Simulation summary

the reaction NH2NH* → NHNH* + H* on Hf/N-terminated HfN(100) / harmonic transition-state theory on r2SCAN+rVV10//rev-vdW-DF2 (remark: the same calculation in rev-vdW-DF2 missed its lab check on barriers; the program warned about an electronic state) / log10 of the forward rate coefficient in s⁻¹ at 200 °C: 2.9 / log10 of the forward rate coefficient in s⁻¹ at 300 °C: 4.6 / log10 of the forward rate coefficient in s⁻¹ at 400 °C: 5.8 / log10 k_b (s⁻¹ per site, unit coverages) at 300 °C: -1.1
reaction Rh(CH3C(O)CHC(CH2)O)(cod)* → Rh(cod)* + CH3C(O)CHC(CH2)O* on Rh(211), cod: 1,5-cyclooctadiene / harmonic transition-state theory on RPBE//rev-vdW-DF2 / log10 of the forward rate coefficient in s⁻¹ at 200 °C: 5.1 / log10 of the forward rate coefficient in s⁻¹ at 300 °C: 6.5 / log10 of the forward rate coefficient in s⁻¹ at 400 °C: 7.5 / log10 k_b (s⁻¹ per site, unit coverages) at 300 °C: -2.0
cleavage of fluorine from surface-bound SiHF2, with SiHF and F both staying adsorbed, on C54-TiSi2(111) terminated by silicon / harmonic transition-state theory on RPBE//rev-vdW-DF2 / log10 of the forward rate coefficient in s⁻¹ at 200 °C: 8.9 / log10 of the forward rate coefficient in s⁻¹ at 300 °C: 9.5 / log10 of the forward rate coefficient in s⁻¹ at 400 °C: 10.0 / log10 k_b (s⁻¹ per site, unit coverages) at 300 °C: 10.1
COOH* → CO2* + H* on Al/Rh-terminated RhAl(110) / harmonic transition-state theory on rev-vdW-DF2 (remark: this method missed its lab check on barriers) / log10 of the forward rate coefficient in s⁻¹ at 200 °C: 3.6 / log10 of the forward rate coefficient in s⁻¹ at 300 °C: 5.3 / log10 of the forward rate coefficient in s⁻¹ at 400 °C: 6.5 / log10 k_b (s⁻¹ per site, unit coverages) at 300 °C: 3.4
the reaction (Cp)* → cyclo[CCHCHCHCH]* + H* on Si-terminated IrSi(011) (axes b < a < c) / harmonic transition-state theory on optB88-vdW//rev-vdW-DF2 (remark: the same calculation in rev-vdW-DF2 missed its lab check on barriers) / log10 of the forward rate coefficient in s⁻¹ at 200 °C: 3.9 / log10 of the forward rate coefficient in s⁻¹ at 300 °C: 5.6 / log10 of the forward rate coefficient in s⁻¹ at 400 °C: 6.8 / log10 k_b (s⁻¹ per site, unit coverages) at 300 °C: 8.0
the reaction OH* → H* + O* on Si-terminated NbSi2(10-12) / harmonic transition-state theory on r2SCAN+rVV10//rev-vdW-DF2 (remark: the same calculation in rev-vdW-DF2 missed its lab check on barriers) / log10 of the forward rate coefficient in s⁻¹ at 200 °C: 3.9 / log10 of the forward rate coefficient in s⁻¹ at 300 °C: 5.5 / log10 of the forward rate coefficient in s⁻¹ at 400 °C: 6.6
loss of one O atom from adsorbed MoOF2 to the Mo(321) surface, leaving MoF2* and O* / harmonic transition-state theory on r2SCAN+rVV10//rev-vdW-DF2 (remark: the same calculation in rev-vdW-DF2 missed its lab check on barriers) / log10 of the forward rate coefficient in s⁻¹ at 200 °C: 7.2 / log10 of the forward rate coefficient in s⁻¹ at 300 °C: 8.2 / log10 of the forward rate coefficient in s⁻¹ at 400 °C: 8.9 / log10 k_b (s⁻¹ per site, unit coverages) at 300 °C: 5.8
SiH3N(CH3)2* → N(CH3)2* + SiH3* reaction on silicon-terminated PtSi(011) (axes b < a < c) / harmonic transition-state theory on optB88-vdW//rev-vdW-DF2 (remark: the same calculation in rev-vdW-DF2 missed its lab check on barriers) / log10 of the forward rate coefficient in s⁻¹ at 200 °C: 7.5 / log10 of the forward rate coefficient in s⁻¹ at 300 °C: 8.4 / log10 of the forward rate coefficient in s⁻¹ at 400 °C: 9.0 / log10 k_b (s⁻¹ per site, unit coverages) at 300 °C: 0.2 / log10 of the fraction of gas-phase collisions with the surface that lead to reaction at 300 °C: 0.0
decomposition of adsorbed CHCHCCHCHC to adsorbed CCHCHC and adsorbed C2H2 on the W(110) surface / harmonic transition-state theory on r2SCAN+rVV10//rev-vdW-DF2 (remark: the same calculation in rev-vdW-DF2 missed its lab check on barriers) / log10 of the forward rate coefficient in s⁻¹ at 200 °C: 9.7 / log10 of the forward rate coefficient in s⁻¹ at 300 °C: 10.3 / log10 of the forward rate coefficient in s⁻¹ at 400 °C: 10.8 / log10 k_b (s⁻¹ per site, unit coverages) at 300 °C: -2.5
loss of one H atom from adsorbed CCCCHO to the Ru(10-11) surface, leaving CCCCO* and H* / harmonic transition-state theory on r2SCAN+rVV10//rev-vdW-DF2 (remark: the same calculation in rev-vdW-DF2 missed its lab check on barriers) / log10 of the forward rate coefficient in s⁻¹ at 200 °C: 5.9 / log10 of the forward rate coefficient in s⁻¹ at 300 °C: 7.3 / log10 of the forward rate coefficient in s⁻¹ at 400 °C: 8.2 / log10 k_b (s⁻¹ per site, unit coverages) at 300 °C: 6.4
Al(CH3)2Br* → Al(CH3)Br* + CH3* on Al-terminated γ-TiAl(110) / harmonic transition-state theory on r2SCAN+rVV10//rev-vdW-DF2 (remark: the same calculation in rev-vdW-DF2 missed its lab check on barriers; the saddle has no imaginary mode on a rigid slab; the slab's lower magnetic state isn't used) / log10 of the forward rate coefficient in s⁻¹ at 200 °C: 12.3 / log10 of the forward rate coefficient in s⁻¹ at 300 °C: 12.3 / log10 of the forward rate coefficient in s⁻¹ at 400 °C: 12.3 / log10 k_b (s⁻¹ per site, unit coverages) at 300 °C: 11.7 / log10 of the fraction of gas-phase collisions with the surface that lead to reaction at 300 °C: 0.0
reaction Al(N(CH3)2)2(iPr-amd)* → Al(N(CH3)2)2* + iPr-amd* on Al/Co-terminated CoAl(110), iPr-amd: N,N'-diisopropylacetamidinate / harmonic transition-state theory on RPBE//rev-vdW-DF2 (remark: the reactant is unbound in this method, so this means little) / log10 of the forward rate coefficient in s⁻¹ at 200 °C: 3.8 / log10 of the forward rate coefficient in s⁻¹ at 300 °C: 5.2 / log10 of the forward rate coefficient in s⁻¹ at 400 °C: 6.2
the reaction CH3CH* → CH3* + CH* on Al/Sc-terminated Al3Sc(111) / harmonic transition-state theory on RPBE//rev-vdW-DF2 / log10 of the forward rate coefficient in s⁻¹ at 200 °C: -4.8 / log10 of the forward rate coefficient in s⁻¹ at 300 °C: -1.4 / log10 of the forward rate coefficient in s⁻¹ at 400 °C: 0.9 / log10 k_b (s⁻¹ per site, unit coverages) at 300 °C: 3.0
the reaction CHC* → C2* + H* on Co(0001) / harmonic transition-state theory on rev-vdW-DF2 (remark: this method missed its lab check on barriers) / log10 of the forward rate coefficient in s⁻¹ at 200 °C: 1.8 / log10 of the forward rate coefficient in s⁻¹ at 300 °C: 3.8 / log10 of the forward rate coefficient in s⁻¹ at 400 °C: 5.3 / log10 k_b (s⁻¹ per site, unit coverages) at 300 °C: 7.3
CH3N* → CH2N* + H* on Al/Ir-terminated IrAl(110) / harmonic transition-state theory on r2SCAN+rVV10//rev-vdW-DF2 (remark: the same calculation in rev-vdW-DF2 missed its lab check on barriers) / log10 of the forward rate coefficient in s⁻¹ at 200 °C: 6.1 / log10 of the forward rate coefficient in s⁻¹ at 300 °C: 7.3 / log10 of the forward rate coefficient in s⁻¹ at 400 °C: 8.1 / log10 k_b (s⁻¹ per site, unit coverages) at 300 °C: 2.6
CH3NH_ads → CH3_ads + NH_ads step on the Ru/Si-terminated surface of CsCl-type RuSi(110) / harmonic transition-state theory on rev-vdW-DF2 (remark: this method missed its lab check on barriers) / log10 of the forward rate coefficient in s⁻¹ at 200 °C: -4.4 / log10 of the forward rate coefficient in s⁻¹ at 300 °C: -1.3 / log10 of the forward rate coefficient in s⁻¹ at 400 °C: 0.9 / log10 k_b (s⁻¹ per site, unit coverages) at 300 °C: -3.1